With DFT (PBE), we obtain for rhombohedral CdZnTe2(11-20) (R3m, no. 160) (film thickness 9.0 Å) a calculated smallest direct gap of 1.515 eV. Calculations on InTeI (P21/c) with HSE06@PBE yield a calculated smallest direct gap of 2.354 eV. Calculations on monoclinic Pb5Se3Te2(100) (C2/m, no. 12) (film thickness 6.4 Å) with PBE0@PBE yield a calculated smallest direct gap of 2.040 eV. Calculations on tetragonal hafnium oxide(100) (film thickness 9.0 Å) with HSE06@PBE yield a calculated smallest direct gap of 4.938 eV. When bulk HfO2 (phase not stated) is measured, the smallest direct gap is 5.9 eV. Calculations on a (001) film of SnO2 (tin dioxide) (around 8 angstroms thick, outermost oxygen swapped out for selenium) with HSE06+D3(BJ) yield a calculated smallest direct gap of 1.382 eV. Calculations on the (100) surface of SnPbSeTe (P4/nmm) (8.8 Å film) with DFT (PBE) yield a calculated smallest direct gap of 0.750 eV. Calculations on fluorite-type strontium fluoride(110) (film thickness 12.0 Å) with DFT (PBE) (remark: doubtful) yield a calculated smallest direct gap of 6.030 eV. Calculations on MgCd4Se2Te3 (I-4m2) with DFT (r2SCAN) yield a calculated smallest direct gap of 1.308 eV. With RPBE, we obtain for monoclinic AlNbN2Br2 (Pm, no. 6) a calculated smallest direct gap of 1.984 eV. Calculations on rhombohedral InGaPAs(11-20) (R3m, no. 160) (film thickness 10.3 Å) with SCAN yield a calculated smallest direct gap of 1.157 eV. With DFT (PBE), we obtain for monoclinic ScAlO3 (scandium aluminate) (C2/m, no. 12) a calculated smallest direct gap of 4.114 eV. Calculations on a (11-20)-oriented surface of trigonal ZnSiN2 (zinc silicon nitride) (P3m1, no. 156) (film thickness 10.7 Å) with HSE06@PBE yield a calculated smallest direct gap of 2.364 eV.